DFT results

| compound | functional | remark | ΔE_rxn (species adsorbed separately) [eV] |
|---|---|---|---|
| splitting of adsorbed C2H5 into adsorbed CH3CH and one hydrogen adatom on the nitrogen-terminated (10-11) plane of epsilon-phase TaN | rev-vdW-DF2 | not checked against measurements | -0.52 |
| SiCl3(ads) → SiCl2(ads) + Cl(ads) on CoSi(100) with mixed Co/Si termination | rev-vdW-DF2 | not checked against measurements | 0.05 |
| CCN(ads) → C2(ads) + N(ads) on CoAl(110) with mixed Al/Co termination | rev-vdW-DF2 | not checked against measurements; the program warned about an electronic state | -0.36 |
| WCl6* + Zn* → WCl5* + ZnCl* step on the (110) surface of W | rev-vdW-DF2 | this method puts whole depositions too far uphill | -3.44 |